Simulation summary

Q: What does PBEsol give for Eu2O2Se in P-3m1?
A: The min. optical phonon freq. at Γ (imag. as negative) is 97.50 1/cm.

Task: estimate the PBEsol result for Y3S2 in R-3m.
Answer: min. optical phonon freq. at Γ (imag. as negative) 95.50 1/cm

Q: What does B1WC give for hexagonal cadmium telluride (shear strain of +4.5% between the [11-20] and [1-100] directions)?
A: The min. optical phonon freq. at Γ (imag. as negative) is 27.72 1/cm.

Q: What does PBEsol give for Al3RuNb2 in R-3m?
A: The min. optical phonon freq. at Γ (imag. as negative) is 81.31 1/cm, the ab-plane electron-phonon resistivity at 300 K is 48.85 μΩ-cm, the phonon-induced electrical resistivity in the c direction at 300 K is 48.32 μΩ-cm, the electron-phonon interaction constant lambda is 0.711 and the average distance an electron travels between collisions at 300 K is 2.805 nm.

Q: What does PET-MAD-S 1.6 (machine-learned potential) give for AlWTaTi in Pmmm?
A: The min. optical phonon freq. at Γ (imag. as negative) is 106.3 1/cm.

Task: estimate the rVV10 result for Ga3Hg3Te2SeI3 in P31m.
Answer: min. optical phonon freq. at Γ (imag. as negative) 25.15 1/cm

Q: What does HSE06 give for zinc selenide in R3m ((0001)-plane biaxial strain: -1%)?
A: The min. optical phonon freq. at Γ (imag. as negative) is 44.11 1/cm.

Task: estimate the HSE06 result for AlZn2CuS4 in I-4.
Answer: min. optical phonon freq. at Γ (imag. as negative) 90.13 1/cm

Q: What does PBEsol give for Ge5S2Te3 in Cm?
A: The min. optical phonon freq. at Γ (imag. as negative) is 44.20 1/cm.

Task: estimate the r2SCAN result for CaCs2H2F2 in I4/mmm (at 4 gigapascals).
Answer: min. optical phonon freq. at Γ (imag. as negative) 58.04 1/cm, one-third of the trace of the high-frequency dielectric tensor 2.815, n_avg (long-wavelength limit, mean over directions) 1.678 and optical birefringence (extraordinary minus ordinary) -0.011

Task: estimate the PBEsol result for Ge3Se4O2 in P1.
Answer: min. optical phonon freq. at Γ (imag. as negative) 42.51 1/cm, one-third of the trace of the high-frequency dielectric tensor 8.132 and n_avg (long-wavelength limit, mean over directions) 2.852

Q: What does r2SCAN give for LaK2RbBr6 in R3?
A: The min. optical phonon freq. at Γ (imag. as negative) is 35.63 1/cm, the one-third of the trace of the high-frequency dielectric tensor is 2.548, the n_avg (long-wavelength limit, mean over directions) is 1.596 and the optical birefringence (extraordinary minus ordinary) is -0.003.

Q: What does HSE06 give for ZnMgSi2Sb3P in P1 (-0.8% [001] uniaxial strain)?
A: The min. optical phonon freq. at Γ (imag. as negative) is 61.53 1/cm.

Q: What does PBEsol give for Si5C2Ge3 in R3m (at 4 gigapascals)?
A: The min. optical phonon freq. at Γ (imag. as negative) is 54.78 1/cm.

Q: What does LDA give for GeClBr in C2/m (at 4 gigapascals)?
A: The min. optical phonon freq. at Γ (imag. as negative) is 57.89 1/cm.

Task: estimate the PBEsol result for Ag3Zr2 in P4/nmm (ε_biax = +2% in the (100) plane, all other strains zero).
Answer: min. optical phonon freq. at Γ (imag. as negative) 52.63 1/cm

Q: What does PBEsol give for AlFeGe in P4/nmm (shear strain of +2.25% between the [110] and [001] directions)?
A: The min. optical phonon freq. at Γ (imag. as negative) is 151.9 1/cm.

Task: estimate the EAM (force field) result for D022 Pd3Ta ((001)-plane biaxial strain: -1.5%) (remark: doubtful: it relaxed to a cell whose proportions differ from the given one's by over 8%).
Answer: min. optical phonon freq. at Γ (imag. as negative) 94.69 1/cm

Task: estimate the HSE06 result for Cu5Rh in Cmmm.
Answer: min. optical phonon freq. at Γ (imag. as negative) 141.3 1/cm

Task: estimate the MACE-MPA-0 (machine-learned potential) result for indium disilicate in Fd-3m.
Answer: min. optical phonon freq. at Γ (imag. as negative) 54.86 1/cm

Q: What does PET-MAD-S 1.6 (machine-learned potential) give for Sn2ReTiS8 in C2/m?
A: The min. optical phonon freq. at Γ (imag. as negative) is -82.51 1/cm.

Task: estimate the r2SCAN result for AlGa3NSb3 in Pmm2.
Answer: min. optical phonon freq. at Γ (imag. as negative) -83.73 1/cm

Task: estimate the PBEsol result for Hf2VAu in P4/mmm.
Answer: min. optical phonon freq. at Γ (imag. as negative) 97.31 1/cm

Task: estimate the r2SCAN result for CrCo2Al in Fm-3m (+2% biaxial strain in the (001) plane, other dimensions held).
Answer: min. optical phonon freq. at Γ (imag. as negative) 228.2 1/cm